First-principles data

C (space group Fd-3m), F on C's site, charge -2, spin 1/2, about Cs symmetry, nucleus: C with 3 C at 1.46 to 1.48 Å, with the most spin by DD-PBE0 on HSE06 geometries -> isotropic HFCC for ¹³C 154 MHz, axial component b of the carbon-13 hyperfine tensor (A∥ = a + 2b) 65.2 MHz, spin density integrated over the atom's Voronoi cell 0.542 electrons
4H-SiC (space group P63mc), vacancy of Si, 4H polytype, charge -2, spin 1, on the quasi-cubic site of Si, about Cs symmetry, nucleus: C with 3 Si at 1.82 Å, 3.37 Å from the atom with the most spin, mean of 2 alike by DD-PBE0 on HSE06 geometries (remark: not fully relaxed) -> isotropic HFCC for ¹³C 43.2 MHz, axial component b of the carbon-13 hyperfine tensor (A∥ = a + 2b) 21.7 MHz, spin density integrated over the atom's Voronoi cell 0.491 electrons